Computed values

With LDA, we obtain for rhombohedral ordered VSi0.75Ge0.25 (R3, No. 146) (remark: doubtful: it includes the strain energy of another functional's geometry) an energy relative to the composition-weighted average of VGe and VSi in their P213 forms of 6.470 meV per atom.